We ran r²SCAN on a Zn atom (neighbours O at 1.96, 2.02, 2.08 and 2.10 Å; H at 1.97 Å; nearest metal Ga at 3.26 Å; 1.97 Å from the defect) at interstitial H (charge 0; as H on metal; nearest metals Zn at 1.8 Å, Zn at 2.0 Å, In at 2.3 Å, Ga at 2.7 Å and Ga at 3.1 Å) in a-InGaZnO4 (cooling rate 270 K/ps) (remark: a learned potential made the glass; the isotropic part lacks core polarization; this form is never the stable one in HSE06) and found that its ⁶⁷Zn isotropic hf coupling is -11.9 MHz, its principal value of A(⁶⁷Zn) with the smallest magnitude is -4.6 MHz, its intermediate-magnitude principal component of the zinc-67 hyperfine interaction is -13.5 MHz and its largest-magnitude principal component of the zinc-67 hyperfine interaction is -17.6 MHz.
We ran LAK on r2SCAN geometries on a Zn atom (neighbours O at 1.97, 1.98, 1.99 and 2.00 Å; nearest metal Zn at 2.74 Å; 4.61 Å from the defect) at an O vacancy (charge +1; the missing O was bonded to 1 Ga and 2 Zn; nearest metals Ga at 1.8 Å, Zn at 1.9 Å, Zn at 2.0 Å, Zn at 3.2 Å and Ga at 3.2 Å) in amorphous GaZnO_x (Ga/Zn = 1/5) (remark: not checked against measurements; a learned potential made the glass; the isotropic part lacks core polarization; this form is never the stable one in HSE06) and found that its ⁶⁷Zn isotropic hf coupling is 10.1 MHz, its principal value of A(⁶⁷Zn) with the smallest magnitude is 9.1 MHz, its intermediate-magnitude principal component of the zinc-67 hyperfine interaction is 9.3 MHz and its largest-magnitude principal component of the zinc-67 hyperfine interaction is 12.0 MHz.
We ran HSE06 on r2SCAN geometries on a Zn atom (neighbours O at 1.89, 2.07 and 2.10 Å; nearest metal Ga at 2.79 Å; 1.72 Å from the defect) at an O vacancy (charge +1; the missing O was bonded to 1 Ga and 2 Zn; nearest metals Zn at 1.7 Å, Ga at 1.7 Å, Zn at 2.3 Å, Zn at 2.6 Å and Ga at 3.3 Å) in amorphous In-Ga-Zn oxide (In:Ga:Zn = 1:3:6) (remark: not checked against measurements; a learned potential made the glass; the isotropic part lacks core polarization; this form is never the stable one in HSE06) and found that its ⁶⁷Zn isotropic hf coupling is 207 MHz, its principal value of A(⁶⁷Zn) with the smallest magnitude is 196 MHz, its intermediate-magnitude principal component of the zinc-67 hyperfine interaction is 200 MHz and its largest-magnitude principal component of the zinc-67 hyperfine interaction is 224 MHz.
When a Zn atom (neighbours O at 1.88, 2.03, 2.03 and 2.06 Å; H at 2.00 Å; nearest metal Ga at 2.78 Å; 2.0 Å from the defect) at interstitial H (charge 0; as H on metal; nearest metals Zn at 1.7 Å, Zn at 2.0 Å, Ga at 3.0 Å, Ga at 3.1 Å and Ga at 3.1 Å) in amorphous GaZnO_x (Ga/Zn = 1/1) is calculated with r²SCAN (remark: a learned potential made the glass; the isotropic part lacks core polarization; this form is never the stable one in HSE06), the ⁶⁷Zn isotropic hf coupling is -35.0 MHz, the principal value of A(⁶⁷Zn) with the smallest magnitude is -25.6 MHz, the intermediate-magnitude principal component of the zinc-67 hyperfine interaction is -33.8 MHz and the largest-magnitude principal component of the zinc-67 hyperfine interaction is -45.5 MHz.
When a Zn atom (neighbours O at 1.93, 1.94 and 1.97 Å; H at 1.70 and 1.83 Å; nearest metal Zn at 2.65 Å; 1.7 Å from the defect) at an O vacancy holding two H (charge +1; as two H on metals; the missing O was bonded to 1 In and 3 Zn; nearest metals Zn at 1.8 Å, Zn at 1.9 Å, Zn at 2.1 Å, In at 2.6 Å and Ga at 3.2 Å) in amorphous oxide with a metal composition of In:Ga:Zn = 1:1:4 is calculated with HSE06 on r2SCAN geometries (remark: a learned potential made the glass; the isotropic part lacks core polarization; this form is never the stable one in HSE06), the ⁶⁷Zn isotropic hf coupling is -57.5 MHz, the principal value of A(⁶⁷Zn) with the smallest magnitude is -43.5 MHz, the intermediate-magnitude principal component of the zinc-67 hyperfine interaction is -56.3 MHz and the largest-magnitude principal component of the zinc-67 hyperfine interaction is -72.7 MHz.